Within GGA-PBEsol, Si migration by the interstitial mechanism in theta-Al2O3 (C2/m) (path: the lowest for long-range travel along one line, charge 0) (remark: not checked against measurements) is found to have a lowest principal value of the saddle's elastic dipole less the ground state's orientation average (positive if it expands the crystal) of -6.0 eV, a middle principal value of the saddle's elastic dipole less the ground state's orientation average (positive if it expands the crystal) of -2.9 eV and a highest principal value of the saddle's elastic dipole less the ground state's orientation average (positive if it expands the crystal) of 3.1 eV.